HSE06 hybrid DFT gives an O vacancy near the interface of amorphous Al2O3 on amorphous SiO2 (5.4 Å into the amorphous Al2O3 from interface 2, at a site bonded to 2 Al) (remark: one site in one model) a net spin moment (charge state +2) of 0.00 μB and a shortest distance across the vacancy, Al-Al (charge state +2) of 4.60 Å.
LC-ωPBE gives a near-interface Si dangling-bond defect backed by one N and two C at nitrided SiO2 on 4H-SiC(11-20) (0.6 Å into the 4H-SiC from interface 1, total charge 0, reaction: Si• + HCl → Si-Cl + H) (remark: one path at one site in one model; the products have a lower arrangement; not checked against measurements) an energy of the final state relative to the neutral dangling bond alone and HCl in the gas of 0.57 eV.
rev-vdW-DF2 gives CH2N* decomposition to CH2* + N* on the N termination of ε-TaN(10-11) (remark: this method missed its lab check) an activation barrier from the adsorbed reactant of 1.61 eV.
r2SCAN on r2SCAN+rVV10 geometries predicts that a C atom (in a molecule with no bond to the surface; bonded to H, 2 C and Zr; one of 5 alike) of intact adsorbed ZrCp(NMe2)3 on amorphous SiO2 surface at a coverage of 4.1 OH per nm² (at a coverage of 0.69/nm²) (remark: one small patch, and a learned potential made the glass; the surface is metastable, as it has a lower form; at best metastable, as a reacted form is lower) has a Bader charge of C (ground state) of -0.14 e, a Bader charge of C (with the core hole, counting its charge) of -1.26 e, an adsorbate's gain of Bader electrons with the core hole (which overstates the charge transfer) of 0.06 and a range of the initial-state C 1s shifts over the like atoms (highest less lowest) of 0.07 eV.
rev-vdW-DF2 predicts that Al(C2H5)2Cl/IrAl(110) with mixed Al/Ir termination has a zero-point energy change on adsorption of 0.03 eV, a net Bader charge on the adsorbate of 0.32 e, a work function change on adsorption (one adsorbate per 1.02 nm²) of -0.32 eV and a highest harmonic wavenumber of the adsorbate of 2997 cm-1.
r2SCAN on HSE06 geometries predicts that the (Al_{Si}–H_{i}) defect complex in disilicon dinitride oxide (space group Cmc2_1, No. 36) (charge -1, spin 1/2, about C1 symmetry, nucleus: O with 2 Si at 1.62 Å, 2.39 Å from the atom with the most spin) (remark: this charge is never the stable one; in a test radical the isotropic part was over 25% off the all-electron value) has an isotropic ¹⁷O hyperfine coupling a of -24.6 MHz and an axial ¹⁷O hyperfine coupling b (A∥ = a + 2b) of -5.45 MHz.
PBE0-D3(BJ)//ωB97X-D3(BJ) gives the dissociative attachment of a free electron to SiOFBr (gas phase, products SiFBr⁻ and O) (remark: not checked against measurements) a thermochemical threshold energy at 0 K of 4.21 eV.
r2SCAN+rVV10 predicts that the etch step *Zr + *OH + HI(g) → *Zr-I + H2O(g) (HI turning OH into H2O) on hydroxylated m-ZrO2(-111) (4.5 bridging OH nm⁻²) (cell area 1.33 nm²) (remark: not checked against measurements) has an adsorption energy before reaction (negative if bound) of -0.48 eV, a reaction energy (from the separated reactants to the separated products) of -0.75 eV, a reaction energy (from the separated reactants to the adsorbed products, before desorption) of -1.64 eV and a desorption energy of the gaseous product of 0.89 eV.
ωB97M-V//r2SCAN+rVV10 predicts that the etch step (*Si)GeH2(OH) + HF(g) → *SiH + GeH2F(OH)(g) (HF breaking the last Ge-Si back bond) on Si(111), with one H on each top Si atom (1.15 nm² cell) (remark: not checked against measurements) has an adsorption energy before reaction (negative if bound) of -0.52 eV, a reaction energy (from the separated reactants to the separated products) of -0.27 eV, a reaction energy (from the separated reactants to the adsorbed products, before desorption) of -0.50 eV and a desorption energy of the gaseous product of 0.23 eV.
RPBE on rescaled r2SCAN geometries gives an unsupported (100) film with a thickness of 1.79 nm, made of aluminium (space group Fm-3m, No. 225) (9 monolayers, 300 K, transport along [011]) (remark: not checked against measurements) a ballistic conductance per width of 32.1 G₀/nm, a ballistic conductance per cross-sectional area of 1.36 ×10¹⁵ S/m², a ratio to the bulk's ballistic conductance per area of 0.944 and a ratio to the bulk's conductivity (at the same constant relaxation time) of 0.879.
HSE06-D3(BJ)//r2SCAN+rVV10 gives the ligand transfer O* + Hhfac → O-H* + hfac*, which hands hfac to a top In atom (originally bonded to 5 O) on clean In2O3(111) surface of the bixbyite phase (cell area 1.78 nm²) (remark: not checked against measurements) an adsorption energy before reaction (negative if bound) of -0.93 eV, a reaction energy (from the separated reactants to the product) of -2.10 eV and a reaction energy (from the separated reactants to the product, in the surface's lowest form found) of -2.17 eV.
r2SCAN+rVV10 predicts that SiH2Cl2 on an initially clean (10-10) surface of GaN (intact molecule, surface coverage 1.01 nm^-2) (remark: at best metastable, as a reacted form is lower in r2SCAN+rVV10) has a shortest bond from adsorbate Cl to surface Ga of 2.75 Å, a largest change in Si-Cl bond length on adsorption of 0.026 Å and a largest change in Si-H bond length on adsorption of -0.007 Å.
PBE0-D3(BJ)//ωB97X-D3(BJ) predicts that gaseous Mg(OH)(OEt) (name: ethoxo(hydroxo)magnesium) (remark: not checked against measurements) has a vertical ionization energy of 9.22 eV, an adiabatic ionization energy of 8.84 eV, an adiabatic electron affinity of 0.47 eV and an anion vertical detachment energy of 1.21 eV.
HSE06-D3(BJ)//r2SCAN+rVV10 gives the reaction GaCl3(g) + H* → GaCl2* + HCl(g) (exchange with a surface group; the two bonds swap partners) at a surface Ge atom next to Ge on H-covered Si(001)-2×1 (2.36 nm² cell) (remark: not checked against measurements) an adsorption energy before reaction (negative if bound) of -0.84 eV, a reaction energy (from the separated reactants to the separated products) of -0.17 eV, a reaction energy (from the separated reactants to the adsorbed products, before desorption) of -0.56 eV and a desorption energy of the gaseous product of 0.39 eV.
rev-vdW-DF2//r2SCAN+rVV10 gives the etch step *ReCl3 + *Cl → ReCl4(g) (the Re is an adatom, and takes Cl from the terrace) on Re(0001) with 1.0 Cl/nm² on the terrace (cell area 1.05 nm²) (remark: not checked against measurements; a higher saddle may lie on the way) an activation barrier of 0.68 eV and a reverse barrier (from the adsorbed products) of 0.16 eV.
rev-vdW-DF2 predicts that SiClCH3* dissociation to CH3* + SiCl* on Mo3Si(110)-Si has a C-Si distance in the transition state (breaking bond) of 2.65 Å, a magnitude of the transition state's imaginary frequency (rigid slab) of 81 cm-1, a net Bader charge on the adsorbate in the transition state of -0.36 e and a zero-point correction to the forward barrier of -0.02 eV.
r2SCAN meta-GGA gives an O atom (bonded to 2 In and 2 Ga; 3.22 Å from the defect) at an O vacancy (charge 0; the missing O was bonded to 2 In and 1 Ga; nearest metals In at 1.8 Å, In at 2.3 Å, Ga at 2.6 Å, Ga at 3.0 Å and Ga at 3.3 Å) in a-In–Ga–Zn–O with cation ratio In:Ga:Zn = 3:2:1 (remark: not checked against measurements; a learned potential made the glass; it may ionize in a larger cell; with the core hole its sign may differ) an initial-state O 1s binding-energy shift (relative to its element's mean in the defect-free film) of -0.36 eV and an initial-state O 1s binding-energy shift (relative to the same atom without the defect) of -0.17 eV.
r2SCAN meta-GGA gives an In atom (bonded to 6 O; 2.88 Å from the defect) at interstitial H (charge +1; as a hydroxyl; nearest metals In at 2.7 Å, In at 2.7 Å, In at 2.8 Å, In at 2.8 Å and In at 2.9 Å) in a-In–Ga–Zn–O with cation ratio In:Ga:Zn = 10:1:1 (remark: such values missed their lab check, which had only other elements; a learned potential made the glass) a quadrupole coupling C_Q of ¹¹⁵In of -283 MHz and a field-gradient asymmetry η of 0.56.
ωB97X-D3(BJ) gives gaseous W(C6H6)2 (name: bis(benzene)tungsten) a Hirshfeld charge on the W atom of 0.06 e and a Hirshfeld charge on each benzene ligand of -0.03 e.
LDA on rescaled PBEsol geometries predicts that the step along [1-11] on the (110) surface of RuAl (space group Pm-3m) (unreconstructed, one layer high, from the vicinal (6 5 -1) surface with terraces 13.4 Å wide) (remark: such dipoles came out smaller than the few measured ones) has a step dipole moment per period (positive if it lowers the work function) of 0.081 D.
r2SCAN+rVV10 gives barium-doped ZrO2, antipolar orthorhombic phase (Pbca), 3.12% of cation sites doped, 1.56% of oxygen sites vacant as compensation (in-plane cell vectors of the polar phase's (001) plane scaled by -3% biaxial strain, own orientation of lowest energy, one special quasi-random Zr31BaO63 cell) an effective coordination number of Ba of 7.0, a mean bond length of Ba of 2.614 Å, an effective coordination number of Zr of 6.7, a mean bond length of Zr of 2.139 Å, an effective coordination number of O of 3.3 and a mean bond length of O of 2.138 Å.
transition-state theory with Eckart tunneling on r2SCAN-D4//ωB97X-D3(BJ) predicts that the gas-phase reaction Si(CH3)3(OCH3) + Si(OOH)(OSiH3)3 → Si(CH3)3(OOSi(OSiH3)3) + CH3OH (second reactant: a molecular model of a hydroperoxide; surface modeled: silica) (remark: not checked against measurements) has a log10 of the rate constant in cm³ molecule⁻¹ s⁻¹ (100 °C, high-pressure limit) of -28.9, a log10 of the rate constant in cm³ molecule⁻¹ s⁻¹ (200 °C, high-pressure limit) of -26.6, a log10 of the rate constant in cm³ molecule⁻¹ s⁻¹ (300 °C, high-pressure limit) of -25.1 and a log10 of the rate constant in cm³ molecule⁻¹ s⁻¹ (400 °C, high-pressure limit) of -23.9.
optB88-vdW//r2SCAN+rVV10 gives the reaction BuSH → SBu* + H* (by S-H scission; BuSH = butanethiol) on bare TiC(100) slab (supercell area of 1.21 nm²) (remark: not checked against measurements) a reaction energy (from the separated reactants to the adsorbed products, with the surface annealed) of -1.55 eV.
r2SCAN+rVV10 gives an unsupported ultrathin film of alpha-phase Ga2O3 (corundum, R-3c) consisting of 6 cation layers parallel to (0001) (Miller indices referred to a 5.0 × 5.0 × 13.4 Å cell, 1 HF adsorbed per 22 Å² surface cell on each side) (remark: the same calculation in HSE06 missed its lab check; sensitive to the arrangement of H; the k-mesh can miss a band edge) an ionisation energy (from the bulk band edge, mean of both faces) of 9.77 eV.